First-principles data

Task: estimate the DFT (PBEsol) result for Rb3K3TeS2Se3 (#146) (under uniaxial strain of -0.75% in the [1-100] direction).
Answer: energy difference ΔE with respect to the unstrained lattice 0.135 meV per atom and stress along the uniaxial loading direction (positive for tension) -0.162 GPa

Q: What does hybrid DFT (HSE06) give for In3SnPb2Sb3 (#146)?
A: The bulk modulus K is 31 GPa.

Q: What does DFT (r2SCAN) give for Mg4Bi2AsPO12 (#38) (under 6 GPa pressure)?
A: The a is 5.279 Å, the unit-cell edge length b is 7.725 Å, the unit cell dimension c is 11.73 Å, the density ρ is 5.643 g/cm^3, the nearest-neighbor distance averaged over all atoms is 1.804 Å and the longest As bond length in the first coordination shell is 1.678 Å.

Q: What does r²SCANh give for KLaIn2I6 (R3)?
A: The calculated minimum direct band gap is 3.397 eV.

Task: estimate the DFT (r2SCAN) result for OsGa (#221).
Answer: mean density of states in a window of roughly ±0.2 eV centred on EF 0.691 states/eV per atom and average band velocity magnitude at EF 6.551 10⁵ m/s

Q: What does TM give for Cu2GeS3 (#44) (under uniaxial strain of -2.25% in the [010] direction)?
A: The mean density of states in a window of roughly ±0.2 eV centred on EF is 0.083 states/eV per atom.

Task: estimate the hybrid DFT (HSE06) result for K3VO4 (#121) (under biaxial strain of +2% in the (001) plane).
Answer: calculated bandgap energy 5.17 eV

Q: What does DFT (LDA) give for CdZrIrNi (#216)?
A: The mean density of states in a window of roughly ±0.2 eV centred on EF is 0.614 states/eV per atom and the average band velocity magnitude at EF is 4.512 10⁵ m/s.

Q: What does DFT (PBEsol) give for famatinite (Cu3SbS4)?
A: The mean density of states in a window of roughly ±0.4 eV centred on EF is 0.335 states/eV per atom.

Q: What does hybrid DFT (HSE06) give for GaAl5P6 (P-4m2) (at 2 GPa)?
A: The calculated minimum direct band gap is 2.244 eV.

Task: estimate the PET-OMat-S (machine-learned potential) result for HfIn2Tl (#119).
Answer: lowest zone-center optical phonon frequency (negative if imaginary) 49.71 cm⁻¹

Task: estimate the DFT (PBEsol) result for Rb3AlGa2O6 (C2/m).
Answer: density ρ 5.661 g/cm^3, nearest-neighbor distance averaged over all atoms 2.190 Å, a 5.312 Å, unit-cell edge length b 9.202 Å, unit cell dimension c 6.474 Å and β (conventional cell) 105.9 deg